First-principles data

CrFeCoZn(110) [F-43m], film 4.1 angstroms in thickness / GGA-PBEsol / work function Φ 4.63 eV
NiFe(11-20) [P-6m2], film 8.8 angstroms in thickness / GGA-PBE / work function Φ 4.26 eV
Ti2SiSn(100) [Pmn2_1], film 7.6 angstroms in thickness / GGA-PBE / work function Φ 4.03 eV
AgCrSe2(11-20) [R3m], film 3.8 angstroms in thickness / GGA-PBE / work function Φ 4.83 eV